Q: What does r2SCAN+rVV10 give for AgLaPoS (No. 166)?
A: The calculated least direct gap with spin-orbit coupling is 1.17 eV.

Task: estimate the r2SCAN+rVV10 result for AuSbSr2 (No. 225).
Answer: calculated least direct gap with spin-orbit coupling 0.65 eV

Q: What does r2SCAN+rVV10 give for Ag2Cl6KTl (No. 146)?
A: The calculated least direct gap with spin-orbit coupling is 0.96 eV.

Task: estimate the r2SCAN+rVV10 result for C2H6Cl3O2Ta (No. 2).
Answer: calculated least direct gap with spin-orbit coupling 3.55 eV